Calculated properties

Formula  Space group  Theory  Energy of mixing from ZrS2 and HfS2 in the P63mc structure [meV/atom]
HfZrS4  Cm  r2SCAN+D3(BJ)  1.006